Computed values

At the HISS level, the (C_Ge + C_Ge) complex in diamond-cubic germanium (Fd-3m) (net spin 1 μB at charge -1 and 0 μB at charge -2) (remark: the spin is unsure; the pair isn't bound at some charges; such values missed their lab check) shows a vertical photoionisation energy for electron release from charge state -2 of 0.34 eV and a vertical emission energy for radiative capture of a hole by the defect in charge state -2 of 0.72 eV.
According to DD-r2SCAN, Ir_Zr in monoclinic zirconium(IV) oxide (P21/c) (net spin 0 μB at charge -1 and 1 μB at charge -2) (remark: a lower electronic state was found; one charge is never the lowest (negative U); such values missed their lab check) has a vertical photoionisation energy for electron release from charge state -2 of 4.39 eV.
According to DFT-r2SCAN, the (N_O + Li_Zn) complex in indium gallium zinc oxide (InGaZnO4) (P2/m) (with its cations ordered, on the O site with 2 Ga + 2 Zn neighbours at a mean 1.99 Å, net spin 1 μB at charge +3 and 2 μB at charge +2, in a metastable form at charge +2) (remark: one charge is never the lowest (negative U); such energies were too low in their lab check) has a vertical photoionisation energy for electron release from charge state +2 of 1.65 eV and a vertical emission energy for radiative capture of a hole by the defect in charge state +2 of 0.14 eV.
At the DFT-HSE06 level, the (Sb_Si + S_Si) complex in c-elemental silicon (net spin 0 μB at charge +1 and 1 μB at charge 0) (remark: it has rearranged away from the named sites; depends on the cell's size; such energies were too low in their lab check) shows a vertical photoionisation energy for electron release from charge state 0 of 0.10 eV, a vertical emission energy for radiative capture of a hole by the defect in charge state 0 of 1.04 eV and a vertical excitation energy from the VBM to the defect level, initial charge state +1 of 1.10 eV.